| formula | case | functional | remark | result |
|---|---|---|---|---|
| Ge substituting for Rh at the Σ5 (310)[001] symmetric tilt grain boundary in CsCl-type RhAl | substituting for Rh 1.3 Å from the boundary plane, one solute atom per 0.84 nm² | r²SCAN | not checked against measurements | solute segregation energy, referenced to a substitutional site in bulk RhAl (negative values favour segregation) -2.24 eV |
| nickel substituted for aluminum at the coincidence interface of RhAl(110) and oxygen-terminated alpha-quartz SiO2(0001) | one solute atom per 1.25 nm², matched at 10:6 surface cells, rotated by 0°, SiO2 strained by 0.9% and -1.1% | r²SCAN | not checked against measurements; an idealized interface, with no sites tried inside the SiO2; the partner has distorted | minimum segregation energy over all sites, relative to a substitutional site in bulk RhAl (negative if bound) 0.58 eV |